With the Bethe-Salpeter equation (on r2SCAN's bands), we obtain for monoclinic KNaTiO₃ (space group C2/c, No. 15) (gap: G0W0) an Eb^BSE (lowest singlet exciton) of 1.875 eV, an energy separation from S1 to the first bright excitonic state of 151 meV, an E(first non-dark singlet) − E(S1) of 0.000 meV, a total oscillator strength of the first bright excitonic transition of 0.55 per nm³, an oscillator strength of the first bright exciton along its strongest polarization direction of 1.6 per nm³ and an E(S1) − E(T1) of 100.5 meV.

Calculations on rhombohedral K₂SnGeBr₆ (space group R3, No. 146) with r2SCAN+rVV10 yield a crystallographic density Dx of 3.53 g cm⁻³, an energy above the convex hull of competing phases of 42 meV atom⁻¹ and a cohesive energy of the solid of 3.03 eV per atom.

With r²SCAN, we obtain for orthorhombic scandium oxyfluoride (space group Imma, No. 74) (remark: without LO-TO splitting) a highest-frequency Γ mode without LO–TO splitting of 584 cm-1.

Calculations on tetragonal YSeS (space group P4/nmm, No. 129) with r2SCAN, for the best-conducting or the mean polarisation yield a first plasmon energy Ep (best-conducting or mean polarisation) of 2.59 eV.

With r2SCAN+rVV10, we obtain for orthorhombic CsGeIBr₂ (space group Cmcm, No. 63) a crystallographic density Dx of 4.38 g cm⁻³, an energy above the convex hull of competing phases of 8 meV atom⁻¹ and a cohesive energy of the solid of 2.98 eV per atom.

With r²SCAN, we obtain for orthorhombic LiZr₂N₃ (space group Cmcm, No. 63) a formation energy from the elements of -1.59 eV per atom.

Calculations on orthorhombic boron oxyfluoride (space group Pca2₁, No. 29) with r²SCAN yield a net magnetic moment μ of 0.00 Bohr magnetons per atom.

With LDA, we obtain for NaSrBiF6 (space group P3) a crystallographic density Dx of 6.19 g cm⁻³.

Calculations on SrBe2 (space group P6/mmm) with PBE yield a formation energy from the elements of 0.50 eV per atom.

Calculations on monoclinic Tl₂MoO₂F₄ (space group Cm, No. 8) with r²SCAN yield a r2SCAN high-frequency relative permittivity of 3.46.

With r²SCAN, we obtain for CsCaICl2 (space group Cmcm) a r2SCAN high-frequency relative permittivity of 2.95.

Calculations on NaICl4 (space group C2/m) with r²SCAN yield a formation energy from the elements of -0.86 eV per atom.

With r²SCAN, we obtain for rhombohedral Ac₂MgSnO₆ (space group R3̄, No. 148) a formation energy from the elements of -3.07 eV per atom.

With r²SCAN, we obtain for tetragonal KSrTa₂O₆ (space group P4/mmm, No. 123) a crystallographic density Dx of 7.53 g cm⁻³, an energy above the convex hull of competing phases of 3 meV atom⁻¹, a cohesive energy of the solid of 6.64 eV per atom and a density of states at the Fermi level of 0.18 per eV per atom.

With PBEsol, we obtain for 1T-hafnium ditelluride (space group P3̄m1, No. 164) a ρ(300 K) of 61.3 μΩ·cm.

Calculations on BaSnN2 (space group R-3m) with r²SCAN yield a computed bandgap energy of 1.13 eV.